When a freestanding sheet of hexagonal YFBr₂ [P6₃/mmc, hexagonal] (1L nanosheet) is calculated with rev-vdW-DF2, the E_vac − E_CBM is 3.7 eV. We ran PBEsol+D3(BJ) on the (010) surface of Ba2ZnNAs [P21/m] (8.3 Å film) and found that its E_vac − E_CBM is 1.4 eV. When the (11-20) surface of LiAuC2 [P-6m2] (5.6 Å film) is calculated with HSE06 hybrid DFT, the E_vac − E_CBM is 3.9 eV. When the (001) surface of pyrite-type FeTe2 [Pa-3] (6.2 Å film) is calculated with GGA-PBEsol, the E_vac − E_CBM is 4.6 eV. We ran HSEsol on the orthorhombic Ca₂VO₄ (010) surface [Pbam, orthorhombic] (13.7-Å-thick slab) and found that its E_vac − E_CBM is 1.2 eV. When the (110) surface of Ga3PAs2 [Cmc21] (11.6 Å film) is calculated with BEEF-vdW, the E_vac − E_CBM is 4.0 eV. When the (11-20) surface of YSiO [R-3m] (5.6 Å film) is calculated with HSE06 hybrid DFT, the E_vac − E_CBM is 3.4 eV. When the (001) surface of Ba2Si [Pnma] (19.9 Å film) is calculated with HSE06 hybrid DFT, the E_vac − E_CBM is 1.8 eV. We ran r2SCAN meta-GGA on the orthorhombic KAu₃Sn₃ (100) surface [Pmmn, orthorhombic] (4.7-Å-thick slab) and found that its E_vac − E_CBM is 3.4 eV. When the chalcopyrite BeGeN₂ (110) surface (7.4-Å-thick slab) is calculated with DFT-LDA, the E_vac − E_CBM is 4.2 eV. When the (11-20) surface of CaBi2O6 [P-31m] (8.3 Å film) is calculated with SCAN+rVV10, the E_vac − E_CBM is 6.3 eV. When the trigonal BaMgBiH (112̄0) surface [P3m1, trigonal] (4.8-Å-thick slab) is calculated with MS-PBEl, the E_vac − E_CBM is 2.4 eV. We ran HSE06 hybrid DFT on the trigonal HgZn₂S₃ (112̄0) surface [P3m1, trigonal] (9.7-Å-thick slab) and found that its E_vac − E_CBM is 4.0 eV. We ran TASK on the (010) surface of CdHg4STe4 [Imm2] (11.3 Å film) and found that its E_vac − E_CBM is 3.8 eV. When a freestanding sheet of monoclinic GeAsSe [C2/m, monoclinic] (3 monolayers) is calculated with DFT-LDA, the E_vac − E_CBM is 4.3 eV. We ran HSE06 hybrid DFT on the monoclinic Sc₂AlNbO₇ (010) surface [Cm, monoclinic] (4.4-Å-thick slab) and found that its E_vac − E_CBM is 1.6 eV.